C₁₀H₁₇ in P1̄, No. 2 was studied in HSE06+D3, where its cell volume per atom equals 7.8 Å^3/atom.